Computed values

formula, case, functional, remark, result
the aqueous cleavage of the Si-O bond of SiH(CH3)2-OSiH3 (a cluster model of a silylated oxide or low-k film) by F⁻, "3 further explicit waters, etchant at 1 mol/L, associative path", r²SCAN-D4/SMD//B3LYP-D4, this method missed its lab check; the change with temperature is unreliable, log10 of the per-bond transition state theory rate in s⁻¹ at 80 °C in 1 M etchant 1.7
aqueous-phase scission of the silicon–oxygen bond in SiF₃-OSiH₃ (a molecular model for SiO₂) by the OH⁻ ion, "4 additional explicit H₂O, etchant at 1 mol L⁻¹, associative reaction path", DLPNO-CCSD(T)/CBS//B3LYP-D4 plus ωB97M-V/SMD solvation, this method missed its lab check; the change with temperature is unreliable, log10 of the per-bond transition state theory rate in s⁻¹ at 80 °C in 1 M etchant 1.1
"peroxyacetic acid oxidation of the Si-Si bond in SiF₃-Si(SiH₃)(GeH₃)₂, a cluster model of SiGe, in water", "stepwise oxidation mechanism, 3 additional explicit waters, etchant concentration 1 mol/L", ωB97M-V/C-PCM//B3LYP-D4, this method missed its lab check; the change with temperature is unreliable, log10 of the per-bond transition state theory rate in s⁻¹ at 80 °C in 1 M etchant 3.8
breaking of the Si-N bond by OH⁻(aq) in SiN_x modeled as the cluster SiF₃-NHSiH₃, "6 additional explicit H₂O, etchant at 1 mol L⁻¹, associative reaction path", ωB97M-V/C-PCM//B3LYP-D4, this method missed its lab check; the change with temperature is unreliable; ωB97M-V's Si-N barriers are far below those from measured etch rates, log10 of the per-bond transition state theory rate in s⁻¹ at 80 °C in 1 M etchant 3.6
the aqueous cleavage of the Si-H bond of Si(SiH3)3-H (a cluster model of silicon) by HF2⁻, "6 further explicit waters, etchant at 1 mol/L, associative path", r²SCAN-D4/SMD//B3LYP-D4, this method missed its lab check; the change with temperature is unreliable, log10 of the per-bond transition state theory rate in s⁻¹ at 80 °C in 1 M etchant -2.4
Zr-O bond-breaking step in wet etching of ZrO₂ (modeled by the Zr(OH)₃-OZr(OH)₃ cluster) by liquid water, "neat H₂O, hydrolytic route, 2 added explicit H₂O", r²SCAN-D4/SMD//B3LYP-D4, "this method missed its lab check; the change with temperature is unreliable; rough, as its top isn't a saddle; the metal has fewer neighbors than in many solids, so may react far more easily than its film; the metal may hold too few waters; ωB97M-V's barriers on metals are below measured ones; forms with a further bridge, which can be much lower, were left out", common logarithm of the transition-state theory (TST) rate per bond per second in pure water at 80 °C 6.1; common logarithm of the transition-state theory (TST) rate per bond per second in pure water at 160 °C 7.3
oxidative attack of aqueous ClO⁻ on the Si–Ge bond of the SiH₂(OH)–GeH₃ cluster model of SiGe, "microsolvated by 3 additional waters, 1 mol/L etchant, concerted oxidation", LC-ωPBE-D3(BJ)/SMD//B3LYP-D4, "this method missed its lab check; the change with temperature is unreliable; only the oxidant's O transfer was searched, and its Cl transfer may be much faster; ωB97M-V's barriers for Ge and SiGe are far above those from measured etch rates", log10 of the per-bond transition state theory rate in s⁻¹ at 80 °C in 1 M etchant 5.1
aqueous-phase scission of the tin–oxygen bond in Sn(OH)₃-OSn(OH)₃ (a molecular model for SnO₂) by the HF₂⁻ ion, "extra explicit waters: 4, etchant: 1 M, path: new group binds to the metal first", ωB97M-V/C-PCM//B3LYP-D4, "this method missed its lab check; the change with temperature is unreliable; the metal has fewer neighbors than in many solids, so may react far more easily than its film; the metal may hold too few waters; ωB97M-V's barriers on metals are below measured ones; forms with a further bridge, which can be much lower, were left out", log10 of the per-bond transition state theory rate in s⁻¹ at 80 °C in 1 M etchant 5.5
Si–N bond cleavage in Si(NHSiH₃)(NH₂)₂-NH₂ (silicon nitride cluster model) via acid hydrolysis with aqueous H₃O⁺, "3 additional explicit H₂O, etchant at 1 mol L⁻¹, associative reaction path", LC-ωPBE-D3(BJ)/SMD//B3LYP-D4, this method missed its lab check; the change with temperature is unreliable; ωB97M-V's Si-N barriers are far below those from measured etch rates, log10 of the per-bond transition state theory rate in s⁻¹ at 160 °C in 1 M etchant 9.1
NH₃-promoted aqueous hydrolysis of the Si-Si bond of SiHF₂-SiH₃ (Si cluster model), "3 additional explicit H₂O, etchant at 1 mol L⁻¹, associative reaction path", r²SCAN-D4/SMD//B3LYP-D4, this method missed its lab check; the change with temperature is unreliable, log10 of the per-bond transition state theory rate in s⁻¹ at 80 °C in 1 M etchant 5.5
the aqueous oxidation of the Si-Si bond of Si(SiH3)2F-SiH3 (a cluster model of silicon) by ClO⁻, "3 further explicit waters, etchant at 1 mol/L, multistep oxidation", DLPNO-CCSD(T)/CBS//B3LYP-D4 plus ωB97M-V/SMD solvation, "this method missed its lab check; the change with temperature is unreliable; rough, as its top isn't a saddle; only the oxidant's O transfer was searched, and its Cl transfer may be much faster", log10 of the per-bond transition state theory rate in s⁻¹ at 80 °C in 1 M etchant 5.0
oxidation of SiH₂(SiH₃)-H at its Si-H bond by CH3C(O)OOH with added HF in aqueous solution (cluster model of Si), "microsolvated by 3 additional waters, 1 M etchant with its components preassociated, oxidation in a single step", r²SCAN-D4/SMD//B3LYP-D4, this method missed its lab check; the change with temperature is unreliable; another saddle is lower in this method, lg(k/s⁻¹) per bond from Eyring theory at 80 °C and c(preassociated etchant) = 1 mol/L -3.4
aqueous oxidation of the Si-Si bond of SiH-Si under the dimer of a nine-atom cage cut from Si(100) and capped with H (a cluster model of silicon) by peracetic acid, "stepwise oxidation mechanism, 3 additional explicit waters, etchant concentration 1 mol/L", PBE0-D3(BJ)/SMD//B3LYP-D4, this method missed its lab check; the change with temperature is unreliable, log10 of the per-bond transition state theory rate in s⁻¹ at 80 °C in 1 M etchant -2.8
"HF-induced Si-H bond rupture in the Si(GeH₃)₃-H cluster of SiGe, with H₃O⁺, in water", "microsolvated by 3 additional H2O, c(preassociated etchant) = 1 mol/L, direct path without an adduct", LC-ωPBE-D3(BJ)/SMD//B3LYP-D4, this method missed its lab check; the change with temperature is unreliable, lg(k/s⁻¹) per bond from Eyring theory at 80 °C and c(preassociated etchant) = 1 mol/L -5.2
"aqueous cleavage of the Ge-Ge bond of Ge(OH)-Ge at a corner of a ten-atom cage cut from germanium and capped with H, as on a (111) face (a cluster model of germanium) by HF", "3 additional explicit H₂O, etchant at 1 mol L⁻¹, associative reaction path", r²SCAN-D4/SMD//B3LYP-D4, "this method missed its lab check; the change with temperature is unreliable; rough, as its top isn't a saddle; ωB97M-V's barriers for Ge and SiGe are far above those from measured etch rates", log10 of the per-bond transition state theory rate in s⁻¹ at 80 °C in 1 M etchant -7.9
aqueous-phase scission of the indium–oxygen bond in InCl₂(H₂O)-OIn(OH)₂(H₂O) (a molecular model for In₂O₃) by the HF₂⁻ ion, "extra explicit waters: 3, etchant: 1 M, path: new group binds to the metal first", LC-ωPBE-D3(BJ)/SMD//B3LYP-D4, "this method missed its lab check; the change with temperature is unreliable; the metal has fewer neighbors than in many solids, so may react far more easily than its film; the metal may hold too few waters; ωB97M-V's barriers on metals are below measured ones; forms with a further bridge, which can be much lower, were left out", log10 of the per-bond transition state theory rate in s⁻¹ at 80 °C in 1 M etchant 6.7
"hydrolysis of Si-O in Si(OH)₃-OH by water with NH₃ assisting, in aqueous solution", "3 additional explicit H₂O, etchant at 1 mol L⁻¹, associative reaction path", LC-ωPBE-D3(BJ)/SMD//B3LYP-D4, this method missed its lab check; the change with temperature is unreliable, log10 of the per-bond transition state theory rate in s⁻¹ at 80 °C in 1 M etchant 1.7
the aqueous cleavage of the Si-N bond of SiF3-NHSi(CH3)3 (a cluster model of SiCN) by HF with H3O⁺, "3 further explicit waters, etchant at 1 mol/L, its parts already together, associative path", r²SCAN-D4/SMD//B3LYP-D4, "this method missed its lab check; the change with temperature is unreliable; another path, with a much lower barrier, may be taken instead; ωB97M-V's Si-N barriers are far below those from measured etch rates", lg(k/s⁻¹) per bond from Eyring theory at 80 °C and c(preassociated etchant) = 1 mol/L 2.9
aqueous-phase reaction of HF plus H₃O⁺ with the germanium silicate model cluster GeF₃–OSi(OH)₃ that breaks the Ge–O bond, associative route in 1 M pre-associated etchant with 3 extra explicit solvent waters, LC-ωPBE-D3(BJ)/SMD//B3LYP-D4, this method missed its lab check; the change with temperature is unreliable, lg(k/s⁻¹) per bond from Eyring theory at 80 °C and c(preassociated etchant) = 1 mol/L 6.4
Ge-O bond cleavage of GeH₃-OH by aqueous OH⁻, "3 additional explicit H₂O, etchant at 1 mol L⁻¹, associative reaction path", LC-ωPBE-D3(BJ)/SMD//B3LYP-D4, this method missed its lab check; the change with temperature is unreliable, log10 of the per-bond transition state theory rate in s⁻¹ at 80 °C in 1 M etchant 5.1
aqueous cleavage of the Al-O bond of Al(OH)2(H2O)-OSi(OH)3 (a cluster model of a silicate of Al) by water (helped by NH3), "hydrolytic pathway, 1 M etchant, 3 added explicit waters", PBE0-D3(BJ)/SMD//B3LYP-D4, "this method missed its lab check; the change with temperature is unreliable; the metal has fewer neighbors than in many solids, so may react far more easily than its film; the metal may hold too few waters; ωB97M-V's barriers on metals are below measured ones; forms with a further bridge, which can be much lower, were left out", log10 of the per-bond transition state theory rate in s⁻¹ at 80 °C in 1 M etchant 1.9
Si–O bond cleavage in Si(OH)F₂-OH by F⁻ in aqueous solution, "3 additional explicit H₂O, etchant at 1 mol L⁻¹, associative reaction path", r²SCAN-D4/SMD//B3LYP-D4, this method missed its lab check; the change with temperature is unreliable, log10 of the per-bond transition state theory rate in s⁻¹ at 80 °C in 1 M etchant 2.8
the aqueous cleavage of the Mo-O bond of MoO2(OH)-OMoO2OH (a cluster model of MoO3) by NH3, "3 further explicit waters, etchant at 1 mol/L, a path on which the metal first binds the new group", r²SCAN-D4/SMD//B3LYP-D4, "this method missed its lab check; B3LYP-D4 and ωB97M-V disagree, so the saddle may be misplaced; the metal has fewer neighbors than in many solids, so may react far more easily than its film; the metal may hold too few waters; ωB97M-V's barriers on metals are below measured ones; forms with a further bridge, which can be much lower, were left out", log10 of the per-bond transition state theory rate in s⁻¹ at 25 °C in 1 M etchant -1.2
wet-etch step in which H₃PO₄ in water breaks the Si-O bond of the SiO₂ cluster model Si(OH)F₂-OSiH₃, "2 additional explicit H₂O, etchant at 1 mol L⁻¹, associative reaction path", r²SCAN-D4/SMD//B3LYP-D4, this method missed its lab check; the change with temperature is unreliable, log10 of the per-bond transition state theory rate in s⁻¹ at 80 °C in 1 M etchant 5.1; log10 of the per-bond transition state theory rate in s⁻¹ at 160 °C in 1 M etchant 4.9
Si(OSiH₃)₂(SiH₃)-H + H₂O₂ + HF reaction in water oxidizing the Si-H bond (cluster model of silicon's native oxide), stepwise oxidation by 1 molar preassociated etchant with 3 added explicit waters, PBE0-D3(BJ)/SMD//B3LYP-D4, this method missed its lab check; the change with temperature is unreliable, lg(k/s⁻¹) per bond from Eyring theory at 80 °C and c(preassociated etchant) = 1 mol/L -5.3
the aqueous cleavage of the Ga-As bond of Ga(OH)2(H2O)-AsH2 (a cluster model of GaAs) by HCl, "3 further explicit waters, etchant at 1 mol/L, its parts already together, a path on which the metal first binds the new group", ωB97M-V/C-PCM//B3LYP-D4, "this method missed its lab check; the change with temperature is unreliable; the metal has fewer neighbors than in many solids, so may react far more easily than its film; the metal may hold too few waters; ωB97M-V's barriers on metals are below measured ones", lg(k/s⁻¹) per bond from Eyring theory at 80 °C and c(preassociated etchant) = 1 mol/L -1.2
Si–N bond-breaking reaction between HF and Si(NH₂)₂(OH)-NHSiH₃ (silicon nitride in the cluster approximation) under aqueous conditions, "no further explicit solvent waters, etchant at 1 M, associative pathway", LC-ωPBE-D3(BJ)/SMD//B3LYP-D4, "this method missed its lab check; the change with temperature is unreliable; probably overstates the barrier, as another protonated group would leave first; ωB97M-V's Si-N barriers are far below those from measured etch rates", log10 of the per-bond transition state theory rate in s⁻¹ at 80 °C in 1 M etchant -4.0
aqueous cleavage of the Si-O bond of Si(OH)₂-O in the ring Si(OH)₂O(SiH₂O) (a cluster model of strained SiO₂) by HF with HCl, associative route in 1 M pre-associated etchant with 3 extra explicit solvent waters, DLPNO-CCSD(T)/CBS//B3LYP-D4 plus ωB97M-V/SMD solvation, this method missed its lab check; the change with temperature is unreliable, lg(k/s⁻¹) per bond from Eyring theory at 80 °C and c(preassociated etchant) = 1 mol/L 7.0
"aqueous cleavage of the Si-Ge bond of SiH2-Ge on an edge of a ten-atom cage cut from silicon and capped with H, as on a (100) face, with Si elsewhere (a cluster model of SiGe) by HF", "3 additional explicit H₂O, etchant at 1 mol L⁻¹, associative reaction path", r²SCAN-D4/SMD//B3LYP-D4, "this method missed its lab check; the change with temperature is unreliable; rough, as its top isn't a saddle; ωB97M-V's barriers for Ge and SiGe are far above those from measured etch rates", log10 of the per-bond transition state theory rate in s⁻¹ at 80 °C in 1 M etchant -2.7
the aqueous cleavage of the Si-Sb bond of SiF3-SbH2 (a cluster model of antimony-doped silicon) by F⁻, "3 further explicit waters, etchant at 1 mol/L, associative path", LC-ωPBE-D3(BJ)/SMD//B3LYP-D4, "this method missed its lab check; the change with temperature is unreliable; rough, as its top isn't a saddle", log10 of the per-bond transition state theory rate in s⁻¹ at 80 °C in 1 M etchant 6.2
the aqueous cleavage of the Si-N bond of SiCl(OH)2-NHSiH3 (a cluster model of nitride with leftover Cl) by H2PO4⁻, "3 further explicit waters, etchant at 1 mol/L, associative path", PBE0-D3(BJ)/SMD//B3LYP-D4, this method missed its lab check; the change with temperature is unreliable; ωB97M-V's Si-N barriers are far below those from measured etch rates, log10 of the per-bond transition state theory rate in s⁻¹ at 80 °C in 1 M etchant 8.1; log10 of the per-bond transition state theory rate in s⁻¹ at 160 °C in 1 M etchant 7.0
wet-chemical step in which aqueous OH⁻ breaks the Si-Br bond on post-halogen-etch silicon (modeled as the cluster Si(SiH₃)₃-Br), "microsolvated by 2 additional H2O, c(etchant) = 1 mol/L, direct path without an adduct", r²SCAN-D4/SMD//B3LYP-D4, "this method missed its lab check; the change with temperature is unreliable; rough, as its top isn't a saddle", log10 of the per-bond transition state theory rate in s⁻¹ at 80 °C in 1 M etchant 6.5